| Formula | Method | Remark | Result |
|---|---|---|---|
| free-standing 2H-MoS₂ ML with Pt at one Mo site and an H atom adsorbed beside it | r2SCAN+rVV10 | a lower bound, as the guest's own compounds aren't counted; not checked against measurements | formation energy when neutral (Mo-rich, with Pt from fcc Pt and H from H2 gas) 4.41 eV; formation energy when neutral (S-rich, with Pt from fcc Pt and H from H2 gas) 1.63 eV |
| atomic tungsten adsorbed on suspended monolayer 2H-WSe₂ subjected to 2% equibiaxial tension | r2SCAN+rVV10 | the same atoms are lower as another defect; not checked against measurements | formation energy of the neutral defect relative to bulk bcc W 5.93 eV; ΔE_f, neutral charge state, W-rich conditions 5.93 eV; ΔE_f, neutral charge state, Se-rich conditions 7.52 eV |